Computed values

Calculations on KMgH3 (Pm-3m) with r2SCAN yield a static k value of 8.
With r2SCAN, we obtain for laurionite-type Sr(OH)I a static k value of 9.
Calculations on AgAsO2 (C2, no. 5) with r2SCAN yield a static k value of 8.
With r2SCAN, we obtain for SrCaMgF6 (P-31c, no. 163) a static k value of 8.
With r2SCAN, we obtain for SrB2Se4 (Cc, no. 9) a static k value of 11.
Calculations on GdBiO3 (Cm, no. 8) with r2SCAN and HSE06 yield a static k value of 16.
Calculations on Ca2RhNbO6 (P2_1/c, no. 14) with r2SCAN yield a static k value of 22.
With r2SCAN, we obtain for MgHf2O5 (Cmcm, no. 63) a static k value of 12.
With r2SCAN, we obtain for BaSrPdO3 (Imm2, no. 44) a static k value of 17.
With r2SCAN, we obtain for Bi(SO4)F (C2/m, no. 12) a static k value of 15.
With r2SCAN and r2SCAN+rVV10, we obtain for AuAsS (Pca2_1, no. 29) a static k value of 16.
With r2SCAN+rVV10 and HSE06, we obtain for C12H10Br2FeN2O6 (P2_1/c, no. 14) a static k value of 4.
Calculations on MgAl2Se2S2 (R-3m, no. 166) with r2SCAN and r2SCAN+rVV10 yield a static k value of 8.
With r2SCAN and r2SCAN+rVV10, we obtain for OsO3F2 (P2_1/c, no. 14) a static k value of 7.
With r2SCAN, we obtain for gudmundite (FeSbS) a static k value of 34.
With r2SCAN, we obtain for Sr10(PO4)6S (P-3, no. 147) a static k value of 11.
Calculations on Tl2CuAsO4 (P2_1, no. 4) with r2SCAN yield a static k value of 15.
With r2SCAN, we obtain for tetragonal Ruddlesden-Popper Sr3Hf2O7 a static k value of 105.
With r2SCAN and r2SCAN+rVV10, we obtain for CsAu3Se2 (P-3m1, no. 164) a static k value of 8.
Calculations on SrBiO(AsO4) (P-1, no. 2) with r2SCAN yield a static k value of 12.
Calculations on Y4MnSe7 (Cm, no. 8) with r2SCAN+rVV10 and HSE06 yield a static k value of 28.
With r2SCAN and r2SCAN+rVV10, we obtain for SnP2S6 (R3) a static k value of 10.
With r2SCAN+rVV10 and HSE06, we obtain for C10H8MnO6 (C2/c, no. 15) a static k value of 4.
With r2SCAN, we obtain for PtSiS (Pca2_1, no. 29) a static k value of 18.
With r2SCAN and r2SCAN+rVV10, we obtain for SrBi2Te4 (R-3m, no. 166) a static k value of 36.
Calculations on SrCa2(TeO3)3 (P2_1, no. 4) with r2SCAN yield a static k value of 9.
Calculations on BaV2SiO8 (P-3, no. 147) with r2SCAN yield a static k value of 10.
With r2SCAN, we obtain for trirutile MgTa2O6 a static k value of 31. Experiment gives it a static permittivity of 28 (ceramic, 298 K).
Calculations on K2AgSb (Cmcm, no. 63) with r2SCAN and r2SCAN+rVV10 yield a static k value of 10.
Calculations on BaMnFeF7 (P2_1/c, no. 14) with r2SCAN+U and HSE06 yield a static k value of 11.
Calculations on CdGeAsP (I2_12_12_1, no. 24) with r2SCAN yield a static k value of 15.
With r2SCAN and r2SCAN+rVV10, we obtain for Ba2SrS3 (P-3m1, no. 164) a static k value of 12.